Task: estimate the r²SCAN result for ordered Sc0.25In0.75N in Cm (remark: doubtful).
Answer: hole eff. mass (directional harmonic avg.) 0.393 m_0